At the r2SCAN meta-GGA level, Nb3MnS6 (P6_322) shows a largest atomic moment of 4.13 μB, a magnetisation of 0.27 T, a size of the spin polarisation at Fermi level of 54 % and a lead of parallel spins over the best other order of 14 meV per magnetic atom.

At the r2SCAN meta-GGA level, YMnCo4 (F-43m) shows a largest atomic moment of 3.95 μB, a magnetisation of 1.40 T, a size of the spin polarisation at Fermi level of 77 % and a lead of parallel spins over the best other order of 99 meV per magnetic atom.

According to r²SCAN+U, Fe7O9F3 (P1) has a largest atomic moment of 3.91 μB, a magnetisation of 0.28 T and a lead of parallel spins over the best other order of -238 meV per magnetic atom.

At the r2SCAN meta-GGA level, CrNa2F6 (P4_2/mnm) (remark: the magnetic order is undecided) shows a largest atomic moment of 1.61 μB, a magnetisation of 0.20 T and a lead of parallel spins over the best other order of 0.0 meV per magnetic atom.

According to r2SCAN meta-GGA, RbFeAs (P4/nmm) has a largest atomic moment of 3.01 μB, a magnetisation of 0.00 T, a size of the spin polarisation at Fermi level of 0.0 % and a lead of parallel spins over the best other order of -270 meV per magnetic atom.

At the GGA-PBE level, CeTa2O6 (Pmma) shows a largest atomic moment of 1.04 μB, a magnetisation of 0.00 T, a size of the spin polarisation at Fermi level of 0.0 % and a lead of parallel spins over the best other order of -5 meV per magnetic atom.

According to r2SCAN meta-GGA, Mn2Sr3As2F4 (R-3m) has a largest atomic moment of 4.05 μB, a magnetisation of 0.00 T and a lead of parallel spins over the best other order of -321.9 meV per magnetic atom.

According to r2SCAN meta-GGA, BiAgK (P6_3/mmc) has a largest atomic moment of 0.14 μB, a magnetisation of 0.06 T, a size of the spin polarisation at Fermi level of 55 % and a lead of parallel spins over the best other order of 6 meV per magnetic atom.